Task: estimate the MACE-MPA-0 (machine-learned potential) result for germanium disulphide (GeS2) (I-42d) (uniaxial strain ε = +1.2% along [110]).
Answer: lowest optical phonon at the zone centre (negative if imaginary) 83.96 cm⁻¹

Task: estimate the PET-MAD-S 1.6 (machine-learned potential) result for In4GeSb2S (I-42m).
Answer: lowest optical phonon at the zone centre (negative if imaginary) 39.97 cm⁻¹